Simulation summary

With PBEsol, we obtain for W₂MoSi₂C₅ [P3m1] a mean density of states in a window of roughly ±0.2 eV centred on E_F of 0.402 states/eV per atom. With PBEsol+SOC, we obtain for WRu₂Ni [P4/mmm] a mean density of states in a window of roughly ±0.2 eV centred on E_F of 0.618 states/eV per atom. With r2SCAN, we obtain for Zr2AuCu [Cmmm] a mean density of states in a window of roughly ±0.2 eV centred on E_F of 0.897 states/eV per atom, an average Fermi velocity of 5.242 10⁵ m/s, an orientationally averaged unscreened plasma frequency of 6.542 eV and a direction-averaged ρλ of 7.062 10⁻¹⁶ Ω m². Calculations on Nb₃SeS₅ [R3] with GFN1-xTB (tight binding) (remark: doubtful: it relaxed to a cell whose proportions differ from the given one's by over 8%) yield a mean density of states in a window of roughly ±0.2 eV centred on E_F of 1.072 states/eV per atom, an elastic constant C11 of 40.04 GPa, an elastic constant C12 of 50.40 GPa, an elastic constant C13 of 50.09 GPa, an elastic constant C33 of 160.3 GPa and an elastic constant C44 of -3.40 GPa. Calculations on fcc calcium metal with WC yield a mean density of states in a window of roughly ±0.2 eV centred on E_F of 1.283 states/eV per atom, an average Fermi velocity of 3.768 10⁵ m/s, an orientationally averaged unscreened plasma frequency of 4.319 eV and a direction-averaged ρλ of 11.85 10⁻¹⁶ Ω m². With r2SCAN+rVV10+SOC, we obtain for PbGe₇ [I4̄2m] a mean density of states in a window of roughly ±0.2 eV centred on E_F of 0.023 states/eV per atom. Calculations on V2Fe [P-3m1] (at 2.5 GPa) with r2SCAN-L yield a mean density of states in a window of roughly ±0.2 eV centred on E_F of 0.524 states/eV per atom. Calculations on TiMo₂ [Fd3̄m] with vdW-DF3-opt1 yield a mean density of states in a window of roughly ±0.2 eV centred on E_F of 0.592 states/eV per atom. With r2SCAN, we obtain for NiCuAs₂ [P3̄m1] a mean density of states in a window of roughly ±0.2 eV centred on E_F of 0.341 states/eV per atom and an average Fermi velocity of 7.156 10⁵ m/s. Calculations on A15 trimolybdenum silicide [Pm3̄n] with r2SCAN+rVV10 (remark: doubtful) yield a mean density of states in a window of roughly ±0.2 eV centred on E_F of 0.466 states/eV per atom. With PBEsol, we obtain for Ta₃W [Fm3̄m] (with the lattice vectors of V₃W) a mean density of states in a window of roughly ±0.2 eV centred on E_F of 0.744 states/eV per atom, an average Fermi velocity of 8.156 10⁵ m/s, an orientationally averaged unscreened plasma frequency of 10.89 eV and a direction-averaged ρλ of 4.173 10⁻¹⁶ Ω m². With r2SCAN, we obtain for VTa₂NbC₄ [P4/mmm] (with the lattice vectors of TiTa₂NbC₄) a mean density of states in a window of roughly ±0.2 eV centred on E_F of 0.443 states/eV per atom.